DFT results

## Ni3Si (#221), silicon-on-nickel-site plus nickel monovacancy pair
DFT (PBEsol) results
remark: not checked against measurements
complex binding energy (positive = bound) for Ni vacancy and Si on Ni's site: 0.13 eV